N on O's site near the interface of amorphous Al2O3 on amorphous InGaZnO4, 2.7 Å into the amorphous Al2O3 from interface 1; HSE06 (remark: one site in one model; shallow levels aren't counted; includes a wider rearrangement of the stack; a more oxidized form may be more stable; its depth differs with its charge); stable charge with the Fermi level at the VBM of amorphous InGaZnO4 5 e; stable charge with the Fermi level at the CBM of amorphous InGaZnO4 -1 e
N_O with added H near the a-SiO2/a-InGaZnO4 interface, 1.3 Å into the amorphous InGaZnO4 from interface 1; HISS (remark: one site in one model; shallow levels aren't counted; the passivant doesn't stay bonded at the defect; includes a wider rearrangement of the stack; a more oxidized form may be more stable); stable charge with the Fermi level at the VBM of amorphous InGaZnO4 6 e; stable charge with the Fermi level at the CBM of amorphous InGaZnO4 0.00 e
an O vacancy with added 2 H near the interface of amorphous HfO2 on amorphous InGaZnO4, 2.0 Å into the amorphous InGaZnO4 from interface 2; TASK (remark: one site in one model; shallow levels aren't counted; the passivant doesn't stay bonded at the defect); stable charge with the Fermi level at the VBM of amorphous InGaZnO4 4 e; stable charge with the Fermi level at the CBM of amorphous InGaZnO4 2 e